First-principles data

crystal & symmetry & system & method & remark & electron affinity χ [eV] \\
\hline
Si$_5$CGe$_4$ & Cm & (010) slab, 7.5 Å thick film & r2SCAN & - & 4.52 \\
MnGe4Se5 & I4 & (110) surface, 12.3 Å film & PBEsol & - & 3.85 \\
ordered GaSe$_{0.5}$S$_{0.5}$ & - & I-on-Se substitution in a sheet, 1/8 substitution & HSE06 & doubtful & 3.93 \\
BaCaSn & - & film with its surfaces parallel to the (001) planes, with a thickness of about 10 Å & PBEsol & - & 2.14 \\